First-principles data

compound, space group, case, theory, remark, result
bare m-HfO₂(1̄11) surface, -, "ordered monolayer of the sulfonic acid C6H6O3S (R-SO3H → RSO3* + H*, R = phenyl, H* on a surface anion)", rev-vdW-DF2, this kind of calculation missed its lab check, "optimal packing density in terms of energy per molecule, comparing 2.29 and 4.58 2.29 molecules/nm²"
diamond cubic Si, Fd-3m, "Ga on Si's site next to a vacancy of Si, charge -1, spin 1, about C3v symmetry, nucleus: Si with 3 Si at 2.37 Å, with the most spin, mean of 3 alike", HSE06, the isotropic part lacks core polarization, smallest-magnitude principal value of the ²⁹Si hyperfine tensor -208 MHz; ²⁹Si A-tensor principal component of second-largest magnitude -209 MHz; ²⁹Si principal hyperfine coupling constant of largest magnitude -266 MHz
amorphous InGaZnO4, -, "O atom (bonded to 1 In, 1 Ga and 2 Zn; to 2 In, 1 Ga and 1 Zn without the defect; 2.98 Å from the defect) at interstitial H (charge -1; as H on metal; nearest metals Zn at 1.6 Å, In at 2.0 Å, Zn at 2.5 Å, Zn at 2.5 Å and Ga at 3.0 Å)", r²SCAN, such values missed their lab check; a learned potential made the glass; usually not the lowest form at this charge, NQCC C_Q for ¹⁷O -2.36 MHz; electric field gradient asymmetry parameter 0.63
"surface reaction CH₂NH₂_ads → CHNH₂_ads + H_ads on CoSi(100), Co/Si termination", -, -, harmonic transition-state theory on r²SCAN+rVV10//rev-vdW-DF2, "the same calculation in rev-vdW-DF2 missed its lab check on barriers; the barrier may be too low, as DFT didn't follow the whole path; the slab's lower magnetic state isn't used", decadic logarithm of the forward rate coefficient in s⁻¹ at 200 °C 4.3; decadic logarithm of the forward rate coefficient in s⁻¹ at 300 °C 6.0; decadic logarithm of the forward rate coefficient in s⁻¹ at 400 °C 7.3; log10 of the reverse reaction rate per site in s⁻¹ at unit coverages and 300 °C 7.1
aqueous cleavage of the Al-F bond of AlF2(H2O)3-F by F⁻, -, "microsolvated by 3 extra waters, 1 mol/L etchant, metal binds the entering ligand first", ωB97M-V/SMD//B3LYP-D4, this method missed its lab check; the change with temperature is unreliable; ωB97M-V's barriers on metals are below measured ones, "overall free-energy barrier ΔG‡ (80 °C, largest climb from the reactants or any earlier minimum) 46.5 kJ/mol; log₁₀(k_TST/s⁻¹) per bond (80 °C, [etchant] = 1 M) 6.0"
"N substituting for O, with H added, near the a-HfO₂/a-InGa₃Zn₂O₈ interface", -, "6.4 Å deep in a-InGa₃Zn₂O₈, measured from interface 1", r²SCAN, one site in one model; the passivant doesn't stay bonded at the defect; its depth differs with its charge; not checked against measurements, "Eb(H) at constant q = +1 (vs. free H atom, Eb > 0 means bound) 4.25 eV"
"freestanding Hf₀.₅Zr₀.₅O₂ membrane with (001) faces and 4 cation layers, derived from the monoclinic P21/c polymorph", -, "alternating Hf/Zr layers, coverage of 2 H₂O per 27 Å² surface cell on each side", one-shot HSE06 on r²SCAN+rVV10 orbitals and geometries, not checked against measurements; sensitive to the arrangement of H, IP − IP_bare (each from the bulk valence band edge and averaged over both faces) -1.38 eV
"clean NiSi(010) (Pnma setting, b the shortest axis)", -, "aniline adsorbed, 1.13 nm² surface unit cell", transition-state theory on rev-vdW-DF2//r²SCAN+rVV10, not checked against measurements; the slab has a lower form, Arrhenius activation energy of molecular desorption at 250 °C 1.89 eV; log10 of the molecular desorption rate constant in s⁻¹ at 150 °C -2.4; log10 of the molecular desorption rate constant in s⁻¹ at 250 °C 1.9; log10 of the molecular desorption rate constant in s⁻¹ at 350 °C 4.8; log10 of the molecular desorption rate constant in s⁻¹ at 450 °C 6.9
neutral Sn atom interacting with a neutral Xe atom in vacuum, -, "lowest state found, φ defined by V(r) = (Z_1Z_2e²/4πε_0r)φ(r)", scalar-relativistic r²SCAN, not checked against measurements, φ(r = 1.4 Å) 0.00241; φ(r = 1.5 Å) 0.00183; φ(r = 1.6 Å) 0.00138; φ(r = 1.8 Å) 0.000781; φ(r = 2 Å) 0.000427; φ(r = 2.2 Å) 0.000224
the reaction MoCp(CO)2(NO)* + O* → Mo(cyclo[CCHCHCHCH])(CO)2(NO)* + OH* on Mo(110), -, -, harmonic transition-state theory on optB88-vdW//rev-vdW-DF2, the same calculation in rev-vdW-DF2 missed its lab check on barriers; a ligand is bound by another atom than usual; a much lower path may exist; further bonds break past the saddle, log10 of the reverse reaction rate per site in s⁻¹ at unit coverages and 300 °C -0.4
"Si dangling bond with mixed back-bonding (two C, one N) near nitrided-SiO2-covered 4H-SiC(11-20)", -, "0.6 Å into the 4H-SiC from interface 1, total charge 0, reaction: Si• + H2O → Si-OH + H", LC-ωPBE, one path at one site in one model; an end point may not be fully relaxed; not checked against measurements, "energy of the initial state with respect to the neutral dangling bond plus free H₂O 0.26 eV; final-state energy, EFS, with the bare neutral dangling bond and H₂O in the gas phase as the energy zero 0.23 eV"
amorphous Ga2O3, -, "O atom (bonded to 4 Ga at 1.86 to 2.13 Å), defect-free, quenched sample 1", HSE06 on r²SCAN geometries, such values missed their lab check; a learned potential made the glass, NQCC C_Q for ¹⁷O 3.15 MHz
"BF₃ on hydroxylated wz-ZnO(101̄0) (3.0 terminal OH, 3.0 bridging OH, 3.0 H₂O per nm²)", -, "not dissociated, surface concentration 0.75E14 cm-2", r²SCAN+rVV10, not checked against measurements, adsorbate binding energy Eb (more negative = stronger binding) -1.59 eV
gas-phase oxidative addition IrCp(CO) + H2O → IrHCp(OH)(CO), -, -, PBE0-D3(BJ)//ωB97X-D3(BJ), the same calculation in ωB97M-V missed its lab check on transition metals' reaction enthalpies; strong spin-orbit coupling is left out, molar reaction enthalpy ΔrH at T = 298 K -120.9 kJ/mol
rutile-type TiO₂ with 2 substitutional Al on the Ti sublattice and 1 vacancy on the O sublattice per 8-formula-unit cell, -, "lowest arrangement found, (101) film strained 50% of the way to the lattice of MoO2, space group P1, the ideal rutile cell's axes, single domain at 0 K and fixed strain", PBEsol, "the same calculation in r2SCAN+rVV10 missed its lab check; the cell is polar, so this may be a frozen ferroelectric's response; r2SCAN+rVV10 missed a lab check of how strain shifts anatase's soft mode; undoped rutile TiO2 comes out much too soft", "change in out-of-plane polarization from 0 to 1 MV/cm, for the softer sign of the field 6.36 μC/cm²; energy stored per unit volume at a through-thickness field of 1 MV/cm of the softer polarity 3.17 J/cm³"
gas-phase conversion of RhCl(CO)₂ to Rh(SiCl₃)(CO)₂ via silylation by SiHCl₃ with release of HCl, -, -, ωB97M-V on a saddle from the learned potential OrbMol-v2, not checked against measurements; DFT didn't confirm this saddle, singlet TS electronic energy with respect to the isolated reactants 112.1 kJ/mol
elementary step Al(N(CH₃)₂)(C₂H₅)* ⟶ Al(C₂H₅)* + N(CH₃)₂* on Al/Sc-terminated Al₃Sc(111), -, -, rev-vdW-DF2, this method puts whole depositions too far uphill, reaction energy with each species adsorbed separately 0.38 eV
amorphous Ga-Zn oxide (Ga:Zn = 1:1), -, "Zn atom (bonded to 4 O; 3.23 Å from the defect) at an O vacancy holding one H (charge -1; as H on metal; the missing O was bonded to 2 Ga and 2 Zn; nearest metals Ga at 1.3 Å, Zn at 1.8 Å, Zn at 2.1 Å, Zn at 3.2 Å and Zn at 3.4 Å)", r²SCAN, "such values missed their lab check; a learned potential made the glass; metals trap two of the electrons, and in HSE06 such forms are almost never as stable as charge +1", ⁶⁷Zn NQCC (C_Q) 20.5 MHz; electric field gradient asymmetry parameter 0.85
zinc-blende GeSi, -, "interstitial Ni, ordered cell, neutral defect density 1e20 cm⁻³", r²SCAN + T-matrix and Boltzmann transport, "this method missed its lab check; the real, disordered material conducts heat much less well; rough, as an atom is too loosely held to be harmonic", "κL (300 K, boundary MFP 20 nm) 8.11 W/m-K; κL (300 K, boundary MFP 100 nm) 17.1 W/m-K; κL (300 K, boundary MFP 1000 nm) 31.3 W/m-K"
substrate-free film of 8 cation layers cut parallel to (112̄0) from a wurtzite-type AlN crystal (P63mc), -, bare surfaces, r²SCAN+rVV10, not checked against measurements, average bond length d_avg in cation layer 1 from the surface (mean of both sides of the slab) 1.807 Å; average bond length d_avg in cation layer 2 from the surface (mean of both sides of the slab) 1.883 Å; average bond length d_avg in cation layer 3 from the surface (mean of both sides of the slab) 1.893 Å; average bond length d_avg in cation layer 4 from the surface (mean of both sides of the slab) 1.887 Å
the gas-phase dissociative ionization e⁻ + EtCpH → C6H7⁺ (SMILES [CH2]C1=CC=CC1) + CH3 + 2 e⁻, -, parent molecule: 1-ethylcyclopentadiene, B2GP-PLYP-D3(BJ)//ωB97X-D3(BJ), this method's mean absolute error is over its lab check's limit, thermodynamic threshold (T = 0 K) 9.70 eV
gas-phase reaction ReCp(CO)2(PMe3) → ReCp(CO)2 + PMe3, -, -, a collision-limit estimate on ωB97M-V//PBE0-D3(BJ), not checked against measurements, log10 of an upper bound on the high-pressure rate constant in s⁻¹ at 200 °C -12.7; log10 of an upper bound on the high-pressure rate constant in s⁻¹ at 300 °C -7.1; log10 of an upper bound on the high-pressure rate constant in s⁻¹ at 400 °C -3.2
the gas-phase dissociation VBr⁻ → V + Br⁻, -, -, ωB97M-V//ωB97X-D3(BJ), not checked against measurements; a ground state's spin is unsure, E_diss at 0 K 1.58 eV
a-In–Ga–Zn–O with cation ratio In:Ga:Zn = 4:1:1, -, "O atom (bonded to 3 In and 1 Zn; 2.82 Å from the defect) at interstitial H (charge -1; as a hydroxyl; nearest metals In at 2.4 Å, Zn at 2.5 Å, In at 2.5 Å, In at 2.8 Å and In at 2.9 Å)", LAK on r²SCAN geometries, "such values missed their lab check; a learned potential made the glass; metals trap two of the electrons, and in HSE06 such forms are almost never as stable as charge +1; includes a lasting rearrangement of the glass", NQCC C_Q for ¹⁷O 1.93 MHz
HfSiO4, I41/amd, "vacancy of O next to a vacancy of Si, charge -3, spin 1/2, about Cs symmetry, nucleus: Si with 4 O at 1.63 Å, 2.93 Å from the atom with the most spin", HSE06, the isotropic part lacks core polarization, ²⁹Si isotropic hf coupling (Axx + Ayy + Azz)/3 -47.9 MHz; anisotropic HF interaction constant b for ²⁹Si (defined by A∥ = a + 2b) -0.86 MHz
clean Al(110) surface after uptake of 6.7 O atoms/nm², -, "reaction 1/2 O2(g) → O(surface), surface unit cell of 0.90 nm²", r²SCAN+rVV10, "this method missed its lab check; a rebuilt layer, which a real surface needn't reach", "cumulative average reaction energy up to this coverage, starting from zero -4.72 eV; incremental reaction energy, averaged from 4.4 per nm² up to this coverage -5.05 eV"
interstitial N inside the layer in free-standing monolayer ZrNCl (β), -, -, HSE06, "such sites, shapes and spins missed their lab check", "spin magnetic moment per supercell, charge state +2 1 μB; spin magnetic moment per supercell, charge state +1 0.0 μB; spin magnetic moment per supercell, charge state 0 1 μB; spin magnetic moment per supercell, charge state -1 0.0 μB"
"indium zinc oxide (amorphous, 1 In per 1 Zn)", -, "O atom (bonded to 2 In and 1 Zn at 2.01 to 2.24 Å), defect-free quenched configuration #1", r²SCAN, such values missed their lab check; a learned potential made the glass, NQCC C_Q for ¹⁷O 1.55 MHz; electric field gradient asymmetry parameter 0.32
4H-SiC, "P6₃mc, #186", "O-H pair (Oᵢ–Hᵢ), 4H polytype, charge -1, atom: O with 1 C at 1.41 Å and 1 Si at 1.63 Å, part of the defect", r²SCAN ΔSCF, such values missed their lab check, "O 1s XPS chemical shift vs. O on the C site (q = +2) -3.17 eV; initial-state component of the O 1s XPS chemical shift, referenced to oxygen substituting for carbon in the +2 charge state -3.86 eV; final-state contribution to the O 1s core-level shift relative to O on the C site in charge state +2 0.69 eV"
the gas-phase reaction CFCOH → CFCO + H, -, -, rev-vdW-DF2//PBE0-D3(BJ), -, enthalpy change for the reaction at 298 K 245.1 kJ/mol
polar orthorhombic HfO₂ (space group 29) with a cation-site Ce fraction of 6.25%, -, "(111) film with εxx = εyy = 0% in the film plane, one quasirandom Hf₃₀Ce₂O₆₄ supercell, monodomain, index 1 for the long axis, index 3 for the polarization direction relative to fluorite", r²SCAN+rVV10, not checked against measurements, "effective d33 of a film clamped by its substrate, along the film normal -2.26 pm/V"
amorphous In-Ga-Zn oxide (In:Ga:Zn = 1:1:2), -, "Zn atom (neighbours O at 1.95, 1.98, 2.04 and 2.05 Å; nearest metal Zn at 2.91 Å; 2.74 Å from the defect) at interstitial H (charge 0; as H on metal; nearest metals Zn at 1.8 Å, Zn at 2.4 Å, Zn at 2.4 Å, Zn at 2.7 Å and Zn at 3.1 Å)", HSE06 on r²SCAN geometries, a learned potential made the glass; this form is never the stable one in HSE06, l = 0 component of the spin population in the atom's PAW augmentation sphere -0.002 electrons; p-orbital spin population in the atom's PAW sphere -0.002 electrons; nd↑ − nd↓ in the atom's PAW sphere 0.000 electrons